Calculations on Pu₂NiSrN₄ [Cmcm, No. 63] with r2SCAN meta-GGA yield a density of states at the Fermi energy including spin-orbit interaction of 0.29 per eV per atom. Calculations on PdLa₄Te₃ [Cmmm, No. 65] with r2SCAN+rVV10 yield a density of states at the Fermi energy including spin-orbit interaction of 0.64 per eV per atom.